DFT results

Q: What does DFT (r2SCAN) give for Cu2S2Se2SiZn (Fmm2)?
A: The hole effective mass (harmonic mean over directions) is 0.465 m_0.